DFT results

Q: What does RPBE//rev-vdW-DF2 give for the decomposition of surface-bound BH3 to surface-bound BH2 and H on Mo(110) with 8.9 coadsorbed Cl atoms per nm² (periodic surface cell of 1.12 square nanometres)?
A: The ETS(covered) − ETS(clean), both relative to the gas phase is 2.08 eV.

Q: What does rev-vdW-DF2 give for NH3* → NH2* + H* on acac-precovered Ru(0001) (1.9 acac/nm²) (1.59 nm² cell, acac: acetylacetonate) (remark: this method missed its lab check on clean surfaces' barriers; the barrier may be too high, as the path starts above the reactants' lowest state; the clean surface's cell may differ in width)?
A: The ETS(covered) − ETS(clean), both relative to the gas phase is 0.13 eV.